formula & system & theory & calculated widest gap near the Fermi level [eV] & calculated gap between filled and empty levels [eV] & expt. \\
\hline
rutile magnesium fluoride & O replacing F, 6.25% O-doped & GW (G0W0 from r²SCAN) & 7.077 & 7.077 & undoped MgF2 (P42/mnm): band gap 12.0 eV \\